First-principles data

SiZr2N [Immm]
functional: r²SCAN
mean density of states in a window of roughly ±0.2 eV centred on EF: 0.495 states/eV per atom
Fermi-surface average of vF: 3.892 10⁵ m/s

Co2CrGaO6 [R3], -1.6% biaxial strain in the (0001) plane
functional: PBEsol+SOC
max. atomic spin moment ms: 2.503 Bohr magnetons
highest atom-resolved orbital moment mL in absolute value: 0.027 Bohr magnetons

AgHgPS2O2 [C2]
functional: LAK
remark: doubtful: it relaxed to a cell whose proportions differ from the given one's by over 8%
me*: 0.36 m0

Ag3TlZrS4 [P-43m], biaxially strained by +0.5% in the (001) plane
functional: r²SCAN
cell volume per atom: 27.5 Å³ per atom